Computed values

[RPBE on r²SCAN geometries] reconstructed amorphous SiO2 with free OH after addition of HF at 5.5 per nm², recoil ejection of SiF2(OH) from the surface, center-of-mass impulse on SiF2(OH) along the outward normal, with its Si atom 1.40 Å below the highest atom and 1 Si-O bond to the substrate, cell area 1.45 nm², T = 0 K (remark: not checked against measurements; a learned potential made the glass): neutral SiF2(OH) removal energy at frozen geometry = 6.52 eV
[DFT-r2SCAN] clean Mo(110) surface after addition of 1.2 N/nm², recoil ejection of N from the surface, N recoil perpendicular to and away from the surface, outermost site, 4 N–Mo surface bonds, cell area 0.84 nm², 0 K (remark: this method missed its lab check on differences between elements' cohesive energies): rigid dissociation energy for loss of neutral N (no atoms relaxed) = 6.59 eV
[r²SCAN+rVV10 on r²SCAN geometries] aminated monoclinic HfO2(001), with 3.8 bridging NH2 and 3.8 bridging OH per nm², then modified (NH2 replaced by Cl: 3.8 per nm²), recoil ejection of HfCl from the surface, whole-group outward normal kick of HfCl (shared ligands counted), surface bonds 5 Hf-O + 1 Cl-Hf, Hf depth 2.26 Å below the highest atom, 1.06 nm² cell at 0 K (remark: not checked against measurements): neutral HfCl removal energy at frozen geometry = 20.44 eV
[DFT-r2SCAN] Si(100)-(2×1), with one Br on each dimer atom, recoil ejection of Si from the surface, kick along the outward normal to the Si atom, which has 4 Si-Si bonds to the surface and lies 3.31 Å below the highest atom, 1.18 nm² cell at 0 K (remark: this method missed its lab check on differences between elements' cohesive energies): rigid dissociation energy for loss of neutral Si (no atoms relaxed) = 8.83 eV
[DFT-r2SCAN] Si0.5Ge0.5(100)-(2×1), with one H on each dimer atom, then modified (H replaced by F: 6.5 per nm²), recoil ejection of Si from the surface, kick along the outward normal to the Si atom and not to its ligands, which has 3 Si-F and 1 Si-Ge bonds to the surface or its ligands and lies 0.98 Å below the highest atom, 1.22 nm² cell at 0 K (remark: not checked against measurements): rigid dissociation energy for loss of neutral Si (no atoms relaxed) = 18.04 eV
[DFT-r2SCAN] Ge(111) with a monolayer of H in on-top sites (one per top-layer Ge), recoil ejection of Ge from the surface, out-of-plane outward kick to Ge, surface bonds 4 Ge-Ge, 2.34 Å below the highest atom, 1.25 nm² cell, T 0 K (remark: this method missed its lab check on differences between elements' cohesive energies): rigid dissociation energy for loss of neutral Ge (no atoms relaxed) = 7.73 eV
[RPBE on r²SCAN geometries] monolayer MoS2 decorated with Cl at 2.9 per nm², recoil ejection of Cl from the surface, outermost Cl atom with 1 Cl-Mo bond to the surface, recoil along the outward surface normal, 1.40 nm² cell, 0 K (remark: not checked against measurements): rigid dissociation energy for loss of neutral Cl (no atoms relaxed) = 2.98 eV
[RPBE on r²SCAN geometries] OH-terminated a-InGaZnO4, reconstructed, then dosed with HCl at 3.4 nm⁻², recoil ejection of ZnCl from the surface, outward momentum normal to the surface imparted to the entire ZnCl moiety, attached via 2 Zn–O bonds with its Zn lying 1.08 Å beneath the topmost atom, 1.16 nm² simulation cell, 0 K (remark: not checked against measurements; a learned potential made the glass): neutral ZnCl removal energy at frozen geometry = 4.82 eV